orthorhombic CuY4Te4 (space group Pnma)
functional: DFT-r2SCAN
incompressibility: 57 GPa

orthorhombic ZrSrSe3 (space group Pnma)
functional: DFT-HSE06
double refraction at 248 nm calculated from HSE06 hybrid-functional bands: 0.199
n(248 nm, HSE06): 2.56

ZnVPN4 (space group I212121), temperature: 300
functional: Boltzmann equation in PET-MAD, on a structure that the potential relaxed and DFT didn't
κC/(κP + κC) at room temperature (phonon BTE, ML potential): 1.69 %
fractional four-phonon scattering rate Γ4/Γ_tot of heat-carrying phonons at room temperature from the Boltzmann transport equation (BTE) using an ML interatomic potential: 2.4 %
MLIP-BTE mean free path Λ50 at 50% thermal conductivity accumulation at room temperature: 120.6 nm
lattice thermal conductivity κa at room temperature (Boltzmann transport, ML potential): 19.03 W/(m·K)
MLIP-BTE κl ∥ b at room temperature: 15.07 W/(m·K)
c-axis κ_lat at room temperature from Boltzmann transport with a machine-learned force field: 15.46 W/(m·K)

tetragonal Pt2FeSc (space group P4/mmm), (111) slab
functional: DFT-r2SCAN
surface energy γ: 1.6 J m-2